Sr$_{2}$Bi$_{2}$CuO$_{6}$ (Bi2201) [Cccm]; r2SCAN+rVV10; density of states at the Fermi energy including spin-orbit interaction: 0.13 per eV per atom
Ba2PtIn7 [P-4m2]; r2SCAN; density of states at the Fermi energy including spin-orbit interaction: 0.44 per eV per atom
ScIr$_{5}$P (scandium iridium phosphide) [P4/mmm]; r2SCAN; density of states at the Fermi energy including spin-orbit interaction: 0.70 per eV per atom; atomization energy per atom with SOC: 6.16 eV atom⁻¹
Pt$_{3}$InSb$_{2}$ (platinum indium antimonide) [Cmcm]; r2SCAN; density of states at the Fermi energy including spin-orbit interaction: 0.38 per eV per atom
intermetallic Pd$_{4}$Pt$_{3}$Sn [C2/m]; r2SCAN; density of states at the Fermi energy including spin-orbit interaction: 0.87 per eV per atom
intermetallic Ta$_{2}$NbRh$_{9}$ [P4/mmm]; r2SCAN; density of states at the Fermi energy including spin-orbit interaction: 0.48 per eV per atom; atomization energy per atom with SOC: 6.35 eV atom⁻¹
HfZr6Zn [Pm-3]; r2SCAN; density of states at the Fermi energy including spin-orbit interaction: 1.36 per eV per atom; atomization energy per atom with SOC: 5.11 eV atom⁻¹
AgOsOCl4 [P-1]; r2SCAN+rVV10; density of states at the Fermi energy including spin-orbit interaction: 0.52 per eV per atom